DFT (PBEsol) gives La1 O3 V1 (#167) (+3% shear strain between [11-20] and [1-100]) a mean nearest-neighbor separation of 2.048 Å, a shortest bond length from V to its first coordination sphere of 1.945 Å and a maximum distance from V to its first-shell neighbors of 1.998 Å. DFT (PBEsol) gives CuCrSnS4 (Imma) (+4.5% shear strain between [100] and [001]) a mean nearest-neighbor separation of 2.329 Å, a shortest bond length from Cr to its first coordination sphere of 2.366 Å and a maximum distance from Cr to its first-shell neighbors of 2.412 Å. DFT (PBE) predicts that a sheet of Se3 Te1 Zr2 (on the lattice of W2Se3Te) has a mean nearest-neighbor separation of 2.671 Å, a vertical distance between the top and bottom atoms of 3.985 Å and an avg. NN distance at the Zr site (6 neighbors) of 2.725 Å. DFT (PBE) predicts that Cd3 Ge1 In2 O8 (#8) (+2.25% biaxial strain in the (001) plane, other dimensions held) has a mean nearest-neighbor separation of 2.091 Å, a shortest bond length from O to its first coordination sphere of 1.807 Å and a maximum distance from O to its first-shell neighbors of 2.290 Å. PBE+D3(BJ) gives S5 Se3 W4 (#8) (+1% uniaxial strain along [001], other dimensions held) a mean nearest-neighbor separation of 2.442 Å, a shortest bond length from W to its first coordination sphere of 2.405 Å and a maximum distance from W to its first-shell neighbors of 2.537 Å. DFT (r2SCAN) gives O8 Si3 Ti1 (#12) (on the lattice of GeSi3O8) a mean nearest-neighbor separation of 1.768 Å and an avg. NN distance at the Ti site (6 neighbors) of 1.906 Å. PBE+D3(BJ) gives Ru2Br3I3 (Amm2) (+1.6% biaxial strain in the (100) plane, other dimensions held) a mean nearest-neighbor separation of 2.586 Å, a shortest bond length from Br to its first coordination sphere of 2.538 Å and a maximum distance from Br to its first-shell neighbors of 2.548 Å. DFT (PBEsol) predicts that Br6 Cs2 Ge1 Sn1 (#123) (+1.5% shear strain between [100] and [001]) has a mean nearest-neighbor separation of 3.011 Å, a shortest bond length from Sn to its first coordination sphere of 2.817 Å and a maximum distance from Sn to its first-shell neighbors of 2.898 Å. PBE+D3(BJ) predicts that Nb1 S1 Se1 (#187) (+1.5% biaxial strain in the (0001) plane, other dimensions held) has a mean nearest-neighbor separation of 2.539 Å, a shortest bond length from Se to its first coordination sphere of 2.591 Å and a maximum distance from Se to its first-shell neighbors of 2.592 Å. DFT (PBE) predicts that GaSbP2 (P-4m2) (on the lattice of GaAlP2) has a mean nearest-neighbor separation of 2.326 Å and an avg. NN distance at the Sb site (4 neighbors) of 2.525 Å. DFT (PBE) predicts that Sn1 Te1 (#225) (on the lattice of GeTe) has a mean nearest-neighbor separation of 3.000 Å and an avg. NN distance at the Sn site (6 neighbors) of 3.000 Å. rev-vdW-DF2 gives Ge2 Sc2 Te5 (#164) (+1% uniaxial strain along [1-100], other dimensions held) a mean nearest-neighbor separation of 2.921 Å, a shortest bond length from Te to its first coordination sphere of 2.846 Å and a maximum distance from Te to its first-shell neighbors of 3.085 Å. DFT (PBEsol) predicts that Mg1 O7 Sn6 (#12) (on the lattice of MgZn6O7) has a mean nearest-neighbor separation of 1.961 Å and an avg. NN distance at the Sn site (6 neighbors) of 2.247 Å. DFT (PBEsol) predicts that a sheet of TeI (-0.75% biaxial strain in its plane) has a mean nearest-neighbor separation of 2.892 Å, a vertical distance between the top and bottom atoms of 4.607 Å, a shortest bond length from I to its first coordination sphere of 2.777 Å and a maximum distance from I to its first-shell neighbors of 3.504 Å. DFT (PBEsol) predicts that Ge1 Si3 (#160) (+2.4% uniaxial strain along [0001], other dimensions held) has a mean nearest-neighbor separation of 2.385 Å, a shortest bond length from Si to its first coordination sphere of 2.378 Å and a maximum distance from Si to its first-shell neighbors of 2.443 Å. DFT (PBE) gives Sr2ZrNbO6 (P4/mmm) (on the lattice of Sr2TiNbO6) a mean nearest-neighbor separation of 2.156 Å and an avg. NN distance at the Zr site (6 neighbors) of 2.014 Å. DFT (PBEsol) predicts that Mg1 O6 Si2 Zn1 (#146) (+1.5% biaxial strain in the (10-10) plane, other dimensions held) has a mean nearest-neighbor separation of 1.830 Å, a shortest bond length from O to its first coordination sphere of 1.772 Å and a maximum distance from O to its first-shell neighbors of 2.036 Å. DFT (PBEsol) predicts that Co1 Cu1 Te4 (#14) (+3% biaxial strain in the (001) plane, other dimensions held) has a mean nearest-neighbor separation of 2.591 Å, a shortest bond length from Cu to its first coordination sphere of 2.654 Å and a maximum distance from Cu to its first-shell neighbors of 2.875 Å. DFT (r2SCAN) predicts that B1 P1 (#216) (on the lattice of BAs) has a mean nearest-neighbor separation of 2.071 Å and an avg. NN distance at the P site (4 neighbors) of 2.071 Å. DFT (PBEsol) gives Ge2SiN4 (Pm) (+3% biaxial strain in the (001) plane, other dimensions held) a mean nearest-neighbor separation of 1.816 Å, a shortest bond length from N to its first coordination sphere of 1.759 Å and a maximum distance from N to its first-shell neighbors of 1.907 Å. DFT (PBEsol) gives a sheet of Bi2 Sb2 Se1 Te5 (+3% uniaxial strain along a shortest lattice vector, other dimensions held) a mean nearest-neighbor separation of 3.010 Å, a vertical distance between the top and bottom atoms of 7.340 Å, a shortest bond length from Se to its first coordination sphere of 3.051 Å and a maximum distance from Se to its first-shell neighbors of 3.098 Å. DFT (PBEsol) gives a sheet of Ag1 Bi1 Cl4 (on the lattice of NaBiCl4) a mean nearest-neighbor separation of 2.698 Å, a vertical distance between the top and bottom atoms of 3.160 Å and an avg. NN distance at the Ag site (6 neighbors) of 2.794 Å. DFT (PBEsol) predicts that Ba2 O6 Ti1 Zr1 (#99) (-3% biaxial strain in the (110) plane, other dimensions held) has a mean nearest-neighbor separation of 2.100 Å, a shortest bond length from Ti to its first coordination sphere of 1.827 Å and a maximum distance from Ti to its first-shell neighbors of 1.970 Å. DFT (PBEsol) gives a sheet of Bi1 Br1 In1 P1 (+1% biaxial strain in its plane) a mean nearest-neighbor separation of 2.814 Å, a vertical distance between the top and bottom atoms of 4.837 Å, a shortest bond length from P to its first coordination sphere of 2.740 Å and a maximum distance from P to its first-shell neighbors of 2.887 Å. DFT (LDA) predicts that Al2 Ga1 In1 S6 (#146) (+3.6% biaxial strain in the (11-20) plane, other dimensions held) has a mean nearest-neighbor separation of 2.430 Å, a shortest bond length from Al to its first coordination sphere of 2.394 Å and a maximum distance from Al to its first-shell neighbors of 2.546 Å. DFT (PBE) gives Au1 In2 Sn2 (#12) (+1.5% shear strain between [001] and [010]) a mean nearest-neighbor separation of 2.995 Å, a shortest bond length from Au to its first coordination sphere of 2.957 Å and a maximum distance from Au to its first-shell neighbors of 3.367 Å. DFT (PBE) gives Ag1 In1 O1 (#123) (on the lattice of InNaO) a mean nearest-neighbor separation of 2.306 Å and an avg. NN distance at the Ag site (4 neighbors) of 2.421 Å. PBE+D3(BJ) predicts that Se2 Te2 Ti1 Zr1 (#6) (on the lattice of TiPtSe2Te2) has a mean nearest-neighbor separation of 2.622 Å and an avg. NN distance at the Zr site (6 neighbors) of 2.736 Å. DFT (PBEsol) predicts that Ge1 Ni4 Si3 (#6) (-3% biaxial strain in the (001) plane, other dimensions held) has a mean nearest-neighbor separation of 2.241 Å, a shortest bond length from Ge to its first coordination sphere of 2.283 Å and a maximum distance from Ge to its first-shell neighbors of 2.621 Å. DFT (PBEsol) gives Mo1 Si6 W2 (#69) (+1.5% uniaxial strain along [001], other dimensions held) a mean nearest-neighbor separation of 2.589 Å, a shortest bond length from Mo to its first coordination sphere of 2.605 Å and a maximum distance from Mo to its first-shell neighbors of 2.633 Å. DFT (PBE) gives a sheet of Ge1 Sn1 Te4 a mean nearest-neighbor separation of 2.871 Å, a vertical distance between the top and bottom atoms of 3.577 Å, a lattice parameter a of 3.950 Å, a b-axis length of 6.969 Å and an avg. NN distance at the Te site (3 neighbors) of 2.899 Å. DFT (PBEsol) predicts that Cs2 I6 Pb1 Sn1 (#83) (-3% biaxial strain in the (001) plane, other dimensions held) has a mean nearest-neighbor separation of 3.212 Å, a shortest bond length from Cs to its first coordination sphere of 3.775 Å and a maximum distance from Cs to its first-shell neighbors of 4.152 Å.